{"formula": "Mg₂Cd₂HgTeSe₄", "sg": "C2, #5", "xc": "vdW-DF-cx", "me* [m₀]": 0.11}
{"formula": "Ta3Mo3Al2C4", "sg": "P3m1", "xc": "MACE-MPA-0 (machine-learned potential)", "elastic stiffness constant C44 [GPa]": 134.3}
{"formula": "TiSi", "sg": "Cmmm, #65", "case": "(010)-oriented surface, 18.8 Å thick layer", "xc": "WC", "density of states N(E) averaged over approximately EF ± 0.2 eV [states/eV per atom]": 0.671}
{"formula": "HfPtSe₃Te", "sg": "P3m1, #156", "case": "at a (0001) biaxial strain of -1%", "xc": "optB88-vdW", "density of states N(E) averaged over approximately EF ± 0.4 eV [states/eV per atom]": 0.221}
{"formula": "SnO₂", "sg": "P3₂21, #154", "case": "(0001)-oriented surface, 10.4 Å thick layer", "xc": "SevenNet-0+D3(BJ) (machine-learned potential)", "surface energy per unit area [J/m^2]": 0.88}
{"formula": "Pt₄Al₂P₃I₃", "sg": "P3m1, #156", "xc": "r2SCAN", "remark": "doubtful: it includes the strain energy of another functional's geometry", "formation energy from the elements [eV/atom]": -0.33}
{"formula": "IrNiSi₂", "sg": "Pmc2₁, #26", "case": "(010)-oriented surface, 17.9 Å thick layer", "xc": "PBE", "mean distance to the closest neighbouring atom [Å]": 2.334, "geometric slab thickness excluding atomic radii [Å]": 16.81, "minimum nearest-neighbour distance [Å]": 2.312}
{"formula": "HfZrGe₂O₈", "sg": "I4̄, #82", "xc": "LDA", "remark": "doubtful: it includes the strain energy of another functional's geometry", "formation energy from the elements [eV/atom]": -2.99}